{"compound": "ZnMgTe₂", "space_group": "Pna2₁", "method": "r2SCAN+rVV10", "single-axis rms displacement u_rms (Mg, 298 K) [angstrom]": 0.135, "single-axis rms displacement u_rms (Zn, 298 K) [angstrom]": 0.132, "single-axis rms displacement u_rms (Te, 298 K) [angstrom]": 0.118}
{"compound": "Mg₃BaGeN₄", "space_group": "Cm", "method": "DFT (r2SCAN)", "single-axis rms displacement u_rms (Ba, 298 K) [angstrom]": 0.082, "single-axis rms displacement u_rms (Mg, 298 K) [angstrom]": 0.075, "single-axis rms displacement u_rms (Ge, 298 K) [angstrom]": 0.061, "single-axis rms displacement u_rms (N, 298 K) [angstrom]": 0.075}
{"compound": "W₃Ti", "space_group": "Fm-3m", "method": "DFT (r2SCAN)", "single-axis rms displacement u_rms (Ti, 298 K) [angstrom]": 0.059, "single-axis rms displacement u_rms (W, 298 K) [angstrom]": 0.052}
{"compound": "BaIn2Te4", "space_group": "P4/nbm", "method": "r2SCAN+rVV10", "single-axis rms displacement u_rms (Ba, 298 K) [angstrom]": 0.137, "single-axis rms displacement u_rms (In, 298 K) [angstrom]": 0.127, "single-axis rms displacement u_rms (Te, 298 K) [angstrom]": 0.126}
{"compound": "Rb", "space_group": "Im-3m", "method": "DFT (r2SCAN)", "remark": "At 298 K the displacement of Rb is too large for harmonic theory to hold", "single-axis rms displacement u_rms (Rb, 298 K) [angstrom]": 0.417}
{"compound": "LaAsO₃", "space_group": "P2₁/m", "method": "DFT (r2SCAN)", "single-axis rms displacement u_rms (La, 298 K) [angstrom]": 0.080, "single-axis rms displacement u_rms (As, 298 K) [angstrom]": 0.074, "single-axis rms displacement u_rms (O, 298 K) [angstrom]": 0.103}
{"compound": "PtSiS", "space_group": "Pca21", "method": "DFT (r2SCAN)", "single-axis rms displacement u_rms (Pt, 298 K) [angstrom]": 0.054, "single-axis rms displacement u_rms (Si, 298 K) [angstrom]": 0.062, "single-axis rms displacement u_rms (S, 298 K) [angstrom]": 0.062}
{"compound": "YHg", "space_group": "Pm-3m", "method": "DFT (r2SCAN)", "single-axis rms displacement u_rms (Y, 298 K) [angstrom]": 0.105, "single-axis rms displacement u_rms (Hg, 298 K) [angstrom]": 0.130}
{"compound": "Gd₂TeS₂", "space_group": "P-3m1", "method": "r2SCAN+rVV10", "single-axis rms displacement u_rms (Gd, 298 K) [angstrom]": 0.093, "single-axis rms displacement u_rms (Te, 298 K) [angstrom]": 0.095, "single-axis rms displacement u_rms (S, 298 K) [angstrom]": 0.094}
{"compound": "AlBaH₅", "space_group": "Pna2₁", "method": "DFT (r2SCAN)", "single-axis rms displacement u_rms (Ba, 298 K) [angstrom]": 0.108, "single-axis rms displacement u_rms (Al, 298 K) [angstrom]": 0.096, "single-axis rms displacement u_rms (H, 298 K) [angstrom]": 0.169}
{"compound": "calcium carbonate-IIIb", "method": "DFT (r2SCAN)", "single-axis rms displacement u_rms (Ca, 298 K) [angstrom]": 0.089, "single-axis rms displacement u_rms (C, 298 K) [angstrom]": 0.086, "single-axis rms displacement u_rms (O, 298 K) [angstrom]": 0.112}
{"compound": "ThPb3", "space_group": "Pm-3m", "method": "DFT (r2SCAN)", "single-axis rms displacement u_rms (Th, 298 K) [angstrom]": 0.149, "single-axis rms displacement u_rms (Pb, 298 K) [angstrom]": 0.127}
{"compound": "BeCd₃Se₄", "space_group": "P-43m", "method": "r2SCAN+rVV10", "single-axis rms displacement u_rms (Cd, 298 K) [angstrom]": 0.133, "single-axis rms displacement u_rms (Be, 298 K) [angstrom]": 0.120, "single-axis rms displacement u_rms (Se, 298 K) [angstrom]": 0.113}
{"compound": "AlGaSb₂", "space_group": "R3m", "method": "r2SCAN+rVV10", "single-axis rms displacement u_rms (Ga, 298 K) [angstrom]": 0.107, "single-axis rms displacement u_rms (Al, 298 K) [angstrom]": 0.105, "single-axis rms displacement u_rms (Sb, 298 K) [angstrom]": 0.098}
{"compound": "KH₃F₄", "space_group": "R-3c", "method": "DFT (r2SCAN)", "single-axis rms displacement u_rms (K, 298 K) [angstrom]": 0.164, "single-axis rms displacement u_rms (H, 298 K) [angstrom]": 0.199, "single-axis rms displacement u_rms (F, 298 K) [angstrom]": 0.197}
{"compound": "YAgW2O8", "space_group": "C2/m", "method": "DFT (r2SCAN)", "single-axis rms displacement u_rms (Ag, 298 K) [angstrom]": 0.169, "single-axis rms displacement u_rms (Y, 298 K) [angstrom]": 0.073, "single-axis rms displacement u_rms (W, 298 K) [angstrom]": 0.067, "single-axis rms displacement u_rms (O, 298 K) [angstrom]": 0.090}
{"compound": "BiGaPd₂Zr₂", "space_group": "I-42d", "method": "DFT (r2SCAN)", "single-axis rms displacement u_rms (Zr, 298 K) [angstrom]": 0.071, "single-axis rms displacement u_rms (Pd, 298 K) [angstrom]": 0.075, "single-axis rms displacement u_rms (Ga, 298 K) [angstrom]": 0.081, "single-axis rms displacement u_rms (Bi, 298 K) [angstrom]": 0.071}
{"compound": "La₃B₂N₄", "space_group": "Immm", "method": "DFT (r2SCAN)", "single-axis rms displacement u_rms (La, 298 K) [angstrom]": 0.066, "single-axis rms displacement u_rms (B, 298 K) [angstrom]": 0.069, "single-axis rms displacement u_rms (N, 298 K) [angstrom]": 0.077}
{"compound": "Al₄Sr", "space_group": "I4/mmm", "method": "DFT (r2SCAN)", "single-axis rms displacement u_rms (Sr, 298 K) [angstrom]": 0.101, "single-axis rms displacement u_rms (Al, 298 K) [angstrom]": 0.103}
{"compound": "SnPdLa", "space_group": "P-62m", "method": "DFT (r2SCAN)", "single-axis rms displacement u_rms (La, 298 K) [angstrom]": 0.086, "single-axis rms displacement u_rms (Pd, 298 K) [angstrom]": 0.101, "single-axis rms displacement u_rms (Sn, 298 K) [angstrom]": 0.086}
{"compound": "Zn(NO3)2·2H2O", "space_group": "P21/c", "method": "r2SCAN+rVV10", "single-axis rms displacement u_rms (Zn, 298 K) [angstrom]": 0.111, "single-axis rms displacement u_rms (N, 298 K) [angstrom]": 0.110, "single-axis rms displacement u_rms (H, 298 K) [angstrom]": 0.198, "single-axis rms displacement u_rms (O, 298 K) [angstrom]": 0.131}
{"compound": "KPb2I5", "space_group": "I4/mcm", "method": "r2SCAN+rVV10", "single-axis rms displacement u_rms (K, 298 K) [angstrom]": 0.206, "single-axis rms displacement u_rms (Pb, 298 K) [angstrom]": 0.183, "single-axis rms displacement u_rms (I, 298 K) [angstrom]": 0.161}
{"compound": "TiCrF₆", "space_group": "P-1", "method": "r2SCAN+U", "single-axis rms displacement u_rms (Cr, 298 K) [angstrom]": 0.074, "single-axis rms displacement u_rms (Ti, 298 K) [angstrom]": 0.075, "single-axis rms displacement u_rms (F, 298 K) [angstrom]": 0.108}
{"compound": "thulium(III) oxide", "space_group": "Ia-3", "method": "DFT (r2SCAN)", "single-axis rms displacement u_rms (Tm, 298 K) [angstrom]": 0.059, "single-axis rms displacement u_rms (O, 298 K) [angstrom]": 0.071}